Simulation summary

With SevenNet-0 (machine-learned potential), we obtain for Sr2ScBiO6 (R-3) an average volume per atom of 14 Å^3/atom.